Task: estimate the LDA result for a Bi atom occupying a Si lattice site in ScYSi₂O₇ in C2 (1 of 6 replaced).
Answer: net spin moment of the cell 1 μB and largest spin moment on one atom 0.285 μB

Task: estimate the LDA result for a Ge atom occupying a P lattice site in boron thiophosphate in I222 (doped with 16.7% germanium and biaxially strained by +2.4% in the (001) plane) (remark: doubtful).
Answer: net spin moment of the cell 0.000 μB and largest spin moment on one atom 0.000 μB

Q: What does LDA give for a neutral Na vacancy (10-fold site) in MnNa₄N₂S in P4/mmm (supercell of 32 atoms) (remark: doubtful)?
A: The net spin moment of the cell is 0.000 μB.

Q: What does mBJ give for a neutral N vacancy (next to 3 Ga and 1 In) in Al₂Ga₂InN₅ in Cm (supercell of 30 atoms) (remark: doubtful)?
A: The net spin moment of the cell is 0.938 μB.

Q: What does PBE give for a neutral Mn vacancy in manganous oxide in R3̄m (supercell of 28 atoms)?
A: The net spin moment of the cell is 3 μB and the largest spin moment on one atom is 4.344 μB.

Q: What does AM05 give for B substituting for Ge in Ge3Si3N8 in P-6 (1 in 6) (remark: doubtful: the moment doesn't fit the electron count, so bands are partly filled on this k-mesh)?
A: The net spin moment of the cell is 0.836 μB and the largest spin moment on one atom is 0.216 μB.

Task: estimate the r²SCAN result for a neutral Li vacancy in ordered Na₀.₂₅Li₀.₇₅H in Pm3̄m (supercell of 32 atoms) (remark: doubtful: the moment doesn't fit the electron count, so bands are partly filled on this k-mesh).
Answer: net spin moment of the cell 0.891 μB and largest spin moment on one atom 0.066 μB

Task: estimate the revTPSS result for Cu substituting for Ni (next to 8 Ni and 4 Pt) in PtNi3 in Cmmm (16.7% Cu) (remark: doubtful).
Answer: net spin moment of the cell 3.661 μB

Q: What does PBE give for a neutral F vacancy (next to 2 Mg and 1 Zn) in ordered Mg₀.₅Zn₀.₅F₂ in Cmmm (biaxial ε_∥ = -2% on (001) ≡ {001}_tet, 24 atoms/cell) (remark: doubtful)?
A: The net spin moment of the cell is 1 μB.

Task: estimate the revPBE+D3(BJ) result for a C atom occupying a N lattice site in willemite-II trisilicon tetranitride in I4̄3d (1 of 16 replaced).
Answer: net spin moment of the cell 1 μB and largest spin moment on one atom 0.377 μB

Q: What does PBE0 give for Mg substituting for Ga in InGaAl2N4 in Pm (1 in 4) (remark: doubtful)?
A: The net spin moment of the cell is 0.000 μB and the largest spin moment on one atom is 0.000 μB.

Task: estimate the PBEsol+D3(BJ) result for Bi substituting for Ge in GeSiC2 in P-6m2 (1 in 9).
Answer: net spin moment of the cell 0.968 μB and largest spin moment on one atom 0.082 μB

Task: estimate the LDA result for a Sb atom occupying a Te lattice site (site 1 of 3) in ordered CdSe₀.₄Te₀.₆ in Cm (1 of 9 replaced) (remark: doubtful: the moment doesn't fit the electron count, so bands are partly filled on this k-mesh).
Answer: net spin moment of the cell 0.546 μB and largest spin moment on one atom 0.204 μB

Q: What does LDA give for Pb substituting for Ga in Cu2InGaO4 in P-3m1 (1 in 4) (remark: doubtful)?
A: The net spin moment of the cell is 0.033 μB and the largest spin moment on one atom is 0.010 μB.

Q: What does RPBE give for Nb substituting for W in WMoO6 in P4cc (1 in 4) (remark: doubtful: the moment doesn't fit the electron count, so bands are partly filled on this k-mesh)?
A: The net spin moment of the cell is 0.512 μB and the largest spin moment on one atom is 0.070 μB.

Task: estimate the PBE+D4 result for a neutral Br vacancy (site 2 of 3) in cesium aluminum bromide in Pnma (supercell of 24 atoms).
Answer: net spin moment of the cell 1.005 μB and largest spin moment on one atom 0.193 μB

Task: estimate the LDA result for a neutral Si vacancy (site 1 of 2) in ZrHfSi₂O₈ in I4̄m2 (supercell of 36 atoms).
Answer: net spin moment of the cell 3.999 μB and largest spin moment on one atom 0.695 μB

Task: estimate the BLYP result for Ga substituting for Ti in Sr2HfTiO6 in I4/m (1 in 4) (remark: doubtful: the moment doesn't fit the electron count, so bands are partly filled on this k-mesh).
Answer: net spin moment of the cell 0.529 μB and largest spin moment on one atom 0.044 μB

Q: What does PBE+D3(BJ) give for a Si atom occupying a Ga lattice site (site 3 of 4) in ordered GaSe₀.₂₅S₀.₇₅ in P3m1 (1 of 16 replaced) (remark: doubtful)?
A: The net spin moment of the cell is 0.333 μB and the largest spin moment on one atom is 0.025 μB.

Task: estimate the PBEsol result for a neutral As vacancy in aluminium arsenide in Imm2 (-1.6% biaxial strain in the (110) plane, 32-atom supercell) (remark: doubtful: the moment doesn't fit the electron count, so bands are partly filled on this k-mesh).
Answer: net spin moment of the cell 0.773 μB and largest spin moment on one atom 0.057 μB

Task: estimate the PBE+D3(BJ) result for a F atom occupying an O lattice site (5-fold site) in NaRbH₂O₂ in Pm ((001) biaxial strain ε_∥ = +1% (ordered-cell indexing), 12.5% F) (remark: doubtful).
Answer: net spin moment of the cell 0.000 μB and largest spin moment on one atom 0.000 μB

Q: What does vdW-DF2 give for a Ge atom occupying an In lattice site (site 1 of 2) in γ-indium(II) selenide (1 of 14 replaced) (remark: doubtful)?
A: The net spin moment of the cell is 0.001 μB and the largest spin moment on one atom is 0.000 μB.

Q: What does PBEsol+D3 give for a S atom occupying an I lattice site in ordered MgBr₁.₅I₀.₅ in P3m1 (S doping level: 25%) (remark: doubtful: the moment doesn't fit the electron count, so bands are partly filled on this k-mesh)?
A: The net spin moment of the cell is 0.550 μB and the largest spin moment on one atom is 0.123 μB.

Task: estimate the r²SCAN result for S substituting for Br in rock-salt RbBr in Fm-3m (25% S).
Answer: net spin moment of the cell 1 μB and largest spin moment on one atom 0.545 μB

Task: estimate the PBE result for a B atom occupying a Ge lattice site (next to 2 S and 2 Se) in ordered GeS₀.₅Se₁.₅ in C2 (1 of 12 replaced) (remark: doubtful: the moment doesn't fit the electron count, so bands are partly filled on this k-mesh).
Answer: net spin moment of the cell 0.886 μB and largest spin moment on one atom 0.280 μB

Q: What does mBJ give for Zn substituting for Cu in RbCuTe in P4/nmm (under +1% of biaxial strain in the (001) plane, 25% Zn) (remark: doubtful)?
A: The net spin moment of the cell is 0.249 μB and the largest spin moment on one atom is 0.059 μB.

Q: What does PBEsol give for a neutral Cu interstitial in La2Y2Lu2O9 in P3m1 (45-atom cell) (remark: doubtful)?
A: The net spin moment of the cell is 0.267 μB and the largest spin moment on one atom is 0.080 μB.

Q: What does r²SCAN give for an Ag atom occupying a Cd lattice site in alpha-anhydrous cadmium sulfate in Pmn2₁ (1 of 4 replaced) (remark: doubtful)?
A: The net spin moment of the cell is 0.333 μB and the largest spin moment on one atom is 0.168 μB.

Task: estimate the r²SCAN result for Sn substituting for Cr in CuCrS2 in R3m (1 in 7).
Answer: net spin moment of the cell 17 μB and largest spin moment on one atom 2.735 μB

Task: estimate the r²SCAN result for a Cu atom occupying a Mg lattice site (site 2 of 2) in TiMgGeO₅ in Amm2 (1 of 6 replaced).
Answer: net spin moment of the cell 1 μB and largest spin moment on one atom 0.661 μB

Task: estimate the r²SCAN result for a P atom occupying a C lattice site in zinc-blende germanium carbide in F4̄3m (P doping level: 6.25%) (remark: doubtful).
Answer: net spin moment of the cell 0.110 μB and largest spin moment on one atom 0.004 μB

Task: estimate the LDA result for a neutral Al vacancy (next to 1 Al and 3 Se) in a sheet of ordered AlSe₀.₅S₀.₅ (supercell of 36 atoms) (remark: doubtful).
Answer: net spin moment of the cell 0.000 μB and largest spin moment on one atom 0.000 μB